Calculated properties

Formula, Space group, Functional, net magnetization [μB/atom]
Mo₉Al₂Si, "P4₂/mmc, tetragonal", DFT-r2SCAN, 0.00
Zr₅BeSn₃, "P6₃/mcm, hexagonal", DFT-r2SCAN, 0.00
Ti₂MoSn, "Fm-3m, cubic", DFT-r2SCAN, 0.00
Na₂LiAlF₆, "R3, rhombohedral", r2SCAN+rVV10, 0.00
defect chalcopyrite CdGa₂Se₄, -, r2SCAN+rVV10, 0.00
NaBa₂AgH₆, "P4/mmm, tetragonal", DFT-r2SCAN, 0.00
Cs2RbSbO3, P213, DFT-r2SCAN, 0.00
Y₂Zn₆Ge₃, "P-62m, hexagonal", r2SCAN+rVV10, 0.00
Mg2Ni3Si, R-3m, DFT-r2SCAN, 0.00
Tl₂BaSe₂, "R-3m, rhombohedral", optB88-vdW, 0.00
BiSbO3, F-43m, r2SCAN+rVV10, 0.00
CsNbMoN₄, "F-43m, cubic", DFT-r2SCAN, 0.00
CsSn₂F₅, "Fmm2, orthorhombic", r2SCAN+rVV10, 0.00
SrGe₃, "Pm-3m, cubic", DFT-PBEsol, 0.00
Li₂SiB₂O₆, "Fdd2, orthorhombic", DFT-r2SCAN, 0.00
NaLaGe, "Pnma, orthorhombic", DFT-r2SCAN, 0.00
Tl₄BaI₆, "C2/m, monoclinic", r2SCAN+rVV10, 0.00
Sc₃FeC₄, "Immm, orthorhombic", DFT-r2SCAN, 0.06
YHSe, "P-6m2, hexagonal", r2SCAN+rVV10, 0.00
Zr₅Rh₃, "P6₃/mcm, hexagonal", DFT-r2SCAN, 0.00
ScGaP2, R3m, DFT-r2SCAN, 0.00
CaTa₂O₆, "P-31m, trigonal", PBE0, 0.00
Ti2W4Tc, Cmmm, DFT-r2SCAN, 0.00
BaSrCaMoO6, F-43m, DFT-HSE06, 0.00